When monoclinic C₄MoNb₂Ta [Cm, No. 8] is calculated with DFT (r2SCAN), the heat of formation is -0.52 eV per atom.
We ran hybrid DFT (HSE06) on Mg3Y2Co2 [Cmmm] and found that its heat of formation is 0.04 eV per atom.
When cubic Al₂Fe₆O [Fm3̄m, No. 225] is calculated with DFT (PBEsol), the heat of formation is -0.28 eV per atom.
We ran DFT (r2SCAN) on monoclinic ordered MgTe₀.₅S₂.₅ [C2/c, No. 15] and found that its heat of formation is -0.67 eV per atom.
When monoclinic Ca₂Cu₂InLaSe₆ [Pm, No. 6] is calculated with DFT (PBEsol), the heat of formation is -1.18 eV per atom.
When tetragonal Co₉CuFe₂ [P4/mmm, No. 123] is calculated with DFT (PBEsol), the heat of formation is 0.06 eV per atom.
We ran DFT (r2SCAN) on Y5FeAg4 [P4/mmm] (remark: doubtful: it includes the strain energy of another functional's geometry) and found that its heat of formation is -0.21 eV per atom.
When orthorhombic In₂S₄Sc [Imma, No. 74] is calculated with DFT (r2SCAN), the heat of formation is -1.18 eV per atom.
When trigonal NbS₂Se₂Sn [P3̄m1, No. 164] is calculated with HSE06+D3(BJ) (remark: doubtful: it includes the strain energy of another functional's geometry), the heat of formation is -0.73 eV per atom.
We ran vdW-DF3-opt1 on MoCu [Pnma] and found that its heat of formation is 0.23 eV per atom.
We ran PET-OMat-S (machine-learned potential) on tetragonal Ag₂BaSbSi [I4mm, No. 107] and found that its heat of formation is -0.39 eV per atom.
We ran DFT (r2SCAN) on Co4NiCu5 [P3m1] and found that its heat of formation is 0.07 eV per atom.
We ran PET-OMAD-S (machine-learned potential) on cubic AsKN₂ [Fd3̄m, No. 227] and found that its heat of formation is 0.36 eV per atom.
We ran hybrid DFT (HSE06) on rhombohedral C₄Hf₅Se [R3̄m, No. 166] and found that its heat of formation is -1.10 eV per atom.
We ran r2SCAN+D3(BJ) on C7H8N4Te [P21] and found that its heat of formation is 0.00 eV per atom.
We ran DFT (PBEsol) on orthorhombic FeMn₅ [Amm2, No. 38] (remark: doubtful: the reference from which the result counts may be unsound) and found that its heat of formation is -0.05 eV per atom.